1. Ga1 Ge1 In2 La6 in F222, no. 22: HSE06 (remark: doubtful: it includes the strain energy of another functional's geometry) enthalpy of mixing ΔH_mix from the Fmmm end members La3InGa and La3InGe -4.61 meV atom⁻¹